Computed values

Formula	System	Functional	Remark	Result
reaction Ru(CH2CHCHCH2)(PhEt)* → Ru(cyclo[C(CHCH3)CHCHCHCHCH])(CH2CHCHCH2)* + H* on Ru(0001) precovered with 7.5 NH per nm²	1.59 nm² cell, PhEt: ethylbenzene	rev-vdW-DF2	this method missed its lab check on clean surfaces' barriers; an adsorbate's ring lies on the surface, and has nearly left its metal; the layer has a lower arrangement that the search missed	activation barrier from the adsorbed reactant 0.53 eV
N2H4* → 2 NH2* step on Mo(110) bearing an adlayer of 3.6 PF3/nm²	slab area 1.12 × 10⁻¹⁴ cm² per cell	optB88-vdW//rev-vdW-DF2	the same calculation in rev-vdW-DF2 missed its lab check on clean surfaces' barriers	activation barrier from the adsorbed reactant 0.34 eV; reverse activation barrier from the separately adsorbed products 2.73 eV; energy of the transition state less that on the clean surface, both relative to the gas -0.55 eV
IrCl(CO)3(a) → IrCl(CO)2(a) + CO(a) on chlorine-precovered iridium (111) at 6.8 Cl nm⁻²	slab area 1.03 × 10⁻¹⁴ cm² per cell	r2SCAN+rVV10//rev-vdW-DF2	the same calculation in rev-vdW-DF2 missed its lab check on clean surfaces' barriers; the layer rearranges into a higher form than its reference, and a lower one may exist	activation barrier from the adsorbed reactant 0.48 eV; energy of the transition state relative to the gas-phase reactant -1.56 eV; energy of the transition state less that on the clean surface, both relative to the gas 2.37 eV
surface reaction SiF3_ads → SiF2_ads + F_ads on single-crystal Rh(100)	-	optB88-vdW//rev-vdW-DF2	the same calculation in rev-vdW-DF2 missed its lab check	activation barrier from the adsorbed reactant 1.16 eV